crystal, space group, system, theory, remark, result
TiC (titanium carbide), Fm-3m, "randomly distributed Ti vacancies, Ti-site fraction 12%, overall site fraction 5.8/100, no phonons, direction-averaged", LDA + Kubo-Greenwood on PBEsol geometries, not checked against measurements; many defects may have changed form on relaxing; some light atoms bonded to each other, electrical resistivity in the T → 0 limit 149 uOhm cm; specific residual resistivity of the defects ρ_0/c 26 μΩ cm per % of sites
Cu (copper), Fm-3m, "random distribution of interstitial carbon, c = 2.9/100 per lattice site, no phonons, direction-averaged", r2SCAN + Kubo-Greenwood on PBEsol geometries, not checked against measurements, electrical resistivity in the T → 0 limit 21.8 uOhm cm; specific residual resistivity of the defects ρ_0/c 7.6 μΩ cm per % of sites
Rh (rhodium), Fm-3m, "random distribution of interstitial oxygen, c = 12.0/100 per lattice site, no phonons, direction-averaged", LDA + Kubo-Greenwood on PBEsol geometries, not checked against measurements, electrical resistivity in the T → 0 limit 43.9 uOhm cm; specific residual resistivity of the defects ρ_0/c 3.7 μΩ cm per % of sites
CoSi (cobalt monosilicide), P2_13, "random distribution of interstitial carbon, c = 3.1/100 per lattice site, no phonons, direction-averaged", LDA + Kubo-Greenwood on PBEsol geometries, "not checked against measurements; unreliable and perhaps mostly an artifact, as the method gives even the perfect crystal a sizable resistivity; the host has few or slow carriers, so it may be off severalfold; the interstitials may not be on their most stable site; another site could change it twofold or more", electrical resistivity in the T → 0 limit 395 uOhm cm; specific residual resistivity of the defects ρ_0/c 130 μΩ cm per % of sites
Al3Ti, I4/mmm, "randomly placed Al atoms on Ti sites, D022 structure, 6.2 per 100 lattice sites, or 25% of the Ti sites, atoms at rest, averaged over directions", PBEsol + Kubo-Greenwood, not checked against measurements, electrical resistivity in the T → 0 limit 113 uOhm cm; specific residual resistivity of the defects ρ_0/c 18 μΩ cm per % of sites
AlIr, Pm-3m, "randomly distributed substitutional Ir on Al sites, Al-site fraction 12%, overall site fraction 6.1/100, no phonons, direction-averaged", PBEsol + Kubo-Greenwood, "not checked against measurements; spin-orbit coupling, which is left out, would probably raise it; a cell changed shape, which a film might not allow", electrical resistivity in the T → 0 limit 199 uOhm cm; specific residual resistivity of the defects ρ_0/c 32 μΩ cm per % of sites
WSi2 (tungsten disilicide), I4/mmm, "random distribution of interstitial carbon, c = 12.2/100 per lattice site, no phonons, direction-averaged", LDA + Kubo-Greenwood on PBEsol geometries, "not checked against measurements; the true value may be far higher, owing to localization; the host has few or slow carriers, so it may be off severalfold; the interstitials may not be on their most stable site; another site could change it twofold or more; a cell changed shape, which a film might not allow", electrical resistivity in the T → 0 limit 393 uOhm cm; specific residual resistivity of the defects ρ_0/c 32 μΩ cm per % of sites
CoSi2 (cobalt disilicide), Fm-3m, "randomly distributed substitutional C on Si sites, Si-site fraction 18%, overall site fraction 12.1/100, no phonons, direction-averaged", r2SCAN + Kubo-Greenwood on PBEsol geometries, "not checked against measurements; the true value may be far higher, owing to localization; the lattice partly rebuilt itself on relaxing; not fully relaxed", electrical resistivity in the T → 0 limit 361 uOhm cm; specific residual resistivity of the defects ρ_0/c 30 μΩ cm per % of sites
TiSi, Pnma, "randomly placed interstitial O atoms, 3.1 per 100 lattice sites, atoms at rest, averaged over directions", LDA + Kubo-Greenwood on PBEsol geometries, "not checked against measurements; may be somewhat high, as the method gives the perfect crystal a resistivity too; the host has few or slow carriers, so it may be off severalfold", electrical resistivity in the T → 0 limit 128 uOhm cm; specific residual resistivity of the defects ρ_0/c 41 μΩ cm per % of sites
RhAl (rhodium aluminide), Pm-3m, "random distribution of interstitial carbon, c = 11.8/100 per lattice site, no phonons, direction-averaged", LDA + Kubo-Greenwood on PBEsol geometries, "not checked against measurements; a cell changed shape, which a film might not allow; not fully relaxed", electrical resistivity in the T → 0 limit 136 uOhm cm; specific residual resistivity of the defects ρ_0/c 12 μΩ cm per % of sites
Pd2Si (palladium silicide), P-62m, "randomly distributed substitutional Pd on Si sites, Si-site fraction 17%, overall site fraction 5.8/100, no phonons, direction-averaged", LDA + Kubo-Greenwood on PBEsol geometries, not checked against measurements; part may come from the host's own distortion; many defects may have changed form on relaxing, electrical resistivity in the T → 0 limit 81.3 uOhm cm; specific residual resistivity of the defects ρ_0/c 14 μΩ cm per % of sites
W2N (ditungsten nitride), I4_1/amd, "randomly distributed N vacancies, N-site fraction 9%, overall site fraction 3.1/100, no phonons, direction-averaged", PBEsol + Kubo-Greenwood, not checked against measurements, electrical resistivity in the T → 0 limit 44.4 uOhm cm; specific residual resistivity of the defects ρ_0/c 14 μΩ cm per % of sites
TiSi2 (titanium disilicide), Fddd, "randomly distributed Si vacancies, Si-site fraction 4%, overall site fraction 2.9/100, no phonons, direction-averaged", LDA + Kubo-Greenwood on PBEsol geometries, not checked against measurements, electrical resistivity in the T → 0 limit 64.8 uOhm cm; specific residual resistivity of the defects ρ_0/c 23 μΩ cm per % of sites
TaN (tantalum nitride), P-6m2, "randomly distributed substitutional H on N sites, N-site fraction 24%, overall site fraction 11.8/100, no phonons, direction-averaged", r2SCAN + Kubo-Greenwood on PBEsol geometries, "not checked against measurements; unreliable and perhaps mostly an artifact, as the method gives even the perfect crystal a sizable resistivity; the host has few or slow carriers, so it may be off severalfold; many defects may have changed form on relaxing; not fully relaxed", electrical resistivity in the T → 0 limit 432 uOhm cm; specific residual resistivity of the defects ρ_0/c 37 μΩ cm per % of sites
amorphous phase of Ta60Si15N25, -, "melt-quench model, fixed atomic positions", r2SCAN + Kubo-Greenwood on PBEsol geometries, this method missed its lab check on glasses; a learned potential made the glass, residual (temperature-independent) part of the resistivity 203 uOhm cm
RuAl, Pm-3m, "randomly placed interstitial C atoms, 11.8 per 100 lattice sites, atoms at rest, averaged over directions", LDA + Kubo-Greenwood on PBEsol geometries, not checked against measurements, electrical resistivity in the T → 0 limit 83.4 uOhm cm; specific residual resistivity of the defects ρ_0/c 7.1 μΩ cm per % of sites
Mo, Im-3m, "randomly placed interstitial B atoms, 3.0 per 100 lattice sites, atoms at rest, averaged over directions", r2SCAN + Kubo-Greenwood on PBEsol geometries, not checked against measurements, electrical resistivity in the T → 0 limit 16.8 uOhm cm; specific residual resistivity of the defects ρ_0/c 5.6 μΩ cm per % of sites
amorphous phase of V3Si, -, "melt-quench model, fixed atomic positions", r2SCAN + Kubo-Greenwood on PBEsol geometries, this method missed its lab check on glasses; a learned potential made the glass, residual (temperature-independent) part of the resistivity 167 uOhm cm
MoSi2 (molybdenum disilicide), I4/mmm, "randomly distributed Si vacancies, Si-site fraction 5%, overall site fraction 3.2/100, no phonons, direction-averaged", PBEsol + Kubo-Greenwood, "not checked against measurements; the host has few or slow carriers, so it may be off severalfold", electrical resistivity in the T → 0 limit 140 uOhm cm; specific residual resistivity of the defects ρ_0/c 44 μΩ cm per % of sites
HfN, Fm-3m, "randomly placed Si atoms on Hf sites, 5.8 per 100 lattice sites, or 12% of the Hf sites, atoms at rest, averaged over directions", PBEsol + Kubo-Greenwood, not checked against measurements, electrical resistivity in the T → 0 limit 56.7 uOhm cm; specific residual resistivity of the defects ρ_0/c 9.8 μΩ cm per % of sites
RuSi, Pm-3m, "randomly placed Ru vacancies, 6.1 per 100 lattice sites, or 12% of the Ru sites, atoms at rest, averaged over directions", r2SCAN + Kubo-Greenwood on PBEsol geometries, "not checked against measurements; over 15% unsure, as the sampled cells differ", electrical resistivity in the T → 0 limit 41.5 uOhm cm; specific residual resistivity of the defects ρ_0/c 6.8 μΩ cm per % of sites
Al3Ni, Pnma, "anti-site disordering, degree of long-range order η = 0.00, 1 for perfect order, 0 for a random alloy, no lattice vibrations, isotropic average", r2SCAN + Kubo-Greenwood on PBEsol geometries, "not checked against measurements; the lattice partly rebuilt itself on relaxing; a cell changed shape, which a film might not allow", electrical resistivity in the T → 0 limit 86.7 uOhm cm
WC (tungsten carbide), P-6m2, "randomly distributed substitutional S on C sites, C-site fraction 6%, overall site fraction 2.9/100, no phonons, direction-averaged", PBEsol + Kubo-Greenwood, "not checked against measurements; over 15% unsure, as the sampled cells differ; the extrapolation to zero broadening is over 20% unsure; the cells have too few levels near the Fermi level for a sure extrapolation", electrical resistivity in the T → 0 limit 33.9 uOhm cm; specific residual resistivity of the defects ρ_0/c 12 μΩ cm per % of sites
Al3Ru2, I4/mmm, "randomly distributed substitutional Al on Ru sites, Ru-site fraction 15%, overall site fraction 6.0/100, no phonons, direction-averaged", PBEsol + Kubo-Greenwood, not checked against measurements, electrical resistivity in the T → 0 limit 193 uOhm cm; specific residual resistivity of the defects ρ_0/c 32 μΩ cm per % of sites